PBEsol gives Se substituting for O (site 1 of 4) in MgHfTi2O7 [C2] (1 in 21) (remark: doubtful: the cell isn't fully relaxed) a calculated widest gap near the Fermi level of 2.484 eV and a calculated gap between filled and empty levels of 2.484 eV.
HSE06 predicts that In substituting for Ca in Ca4Al6O13 [I-43m] (1 in 8) has a calculated widest gap near the Fermi level of 2.927 eV, a calculated gap between filled and empty levels of 1.297 eV, a net spin moment of the cell of 1 μB and a largest spin moment on one atom of 0.334 μB.